The Zn–C complex (Zn_Si–C_Si) in diamond cubic Si (q = 0, S = 1, approx. C3v) was studied in r2SCAN on HSE06 geometries, where its total spin population on the C atoms equals 0.02 electrons, its total spin population on the Si atoms equals 1.78 electrons and its total spin population on the Zn atoms equals 0.20 electrons.
Si-site Zn (Zn_Si) in 4H-CSi (P63mc) (at the h site of the Si sublattice in 4H, 0 charge state, total spin 1, near-Cs symmetry) was studied in r2SCAN on HSE06 geometries, where its total spin population on the C atoms equals 1.77 electrons, its total spin population on the Si atoms equals 0.07 electrons and its total spin population on the Zn atoms equals 0.15 electrons.
Within PBEsol on HSE06 geometries, Si-site C (C_Si) in β-N4Si3 (defect charge -3, electron spin 1/2, point symmetry ~C1) (remark: this charge is never the stable one) is found to have a total spin population on the C atoms of 0.61 electrons, a total spin population on the N atoms of 0.26 electrons and a total spin population on the Si atoms of 0.12 electrons.
Within DD-PBE0 on HSE06 geometries, a substitutional F atom (F_C) in C (Fd-3m) (0 charge state, S = 3/2, near-C3v symmetry) (remark: a state with opposed spins is lower; not HSE06's ground state) is found to have a total spin population on the C atoms of 2.80 electrons and a total spin population on the F atoms of 0.20 electrons.
C on O's site in HfZrO4 (Pc) (polar orthorhombic phase, Hf and Zr in alternate (001) planes, charge -1, spin 1/2, on the O site with 2 Hf and 2 Zr at a mean 2.19 Å, about C1 symmetry) was studied in DD-PBE0 on HSE06 geometries (remark: this charge is never the stable one), where its total spin population on the C atoms equals 0.66 electrons, its total spin population on the Hf atoms equals 0.05 electrons, its total spin population on the O atoms equals 0.20 electrons and its total spin population on the Zr atoms equals 0.09 electrons.
Within r2SCAN on HSE06 geometries, the Cu–C complex (Cu_i–C_Si) in low quartz (O2Si) (defect charge +2, electron spin 1/2, point symmetry ~C1) is found to have a total spin population on the C atoms of 0.00 electrons, a total spin population on the Cu atoms of 0.66 electrons, a total spin population on the O atoms of 0.34 electrons and a total spin population on the Si atoms of 0.00 electrons.
Within PBEsol on HSE06 geometries, C on O's site in monoclinic ZrO2 (P21/c) (charge +1, spin 1/2, on the O site with 3 Zr at a mean 2.09 Å, about C1 symmetry) (remark: this charge is never the stable one) is found to have a total spin population on the C atoms of 0.56 electrons, a total spin population on the O atoms of 0.29 electrons and a total spin population on the Zr atoms of 0.15 electrons.
Within DD-PBE0 on HSE06 geometries, C on O's site next to N on O's site in beta-Ga2O3 (C2/m) (charge 0, spin 1/2, on the O site with 3 Ga at a mean 1.87 Å and the O site with 3 Ga at a mean 1.87 Å, about Cs symmetry) (remark: this charge is never the stable one) is found to have a total spin population on the C atoms of 0.50 electrons, a total spin population on the Ga atoms of 0.20 electrons, a total spin population on the N atoms of 0.14 electrons and a total spin population on the O atoms of 0.15 electrons.